vdW-DF-cx predicts that vanadium sulfide (V$_{3}$S$_{2}$) (I4/mmm, No. 139) (under an applied pressure of 6 GPa) has a volume of 13.2 Å3/atom.